Computed values

NdAlGe (I41md); PBEsol, harmonic; mean force constant of Ge by PBEsol 139 N/m
BiSCl (bismuth sulfochloride) (Pmmn); HSE06+D3; calculated band gap 2.17 eV [experiment: BiSCl (SbSI type, Pnma): band gap 1.89 eV]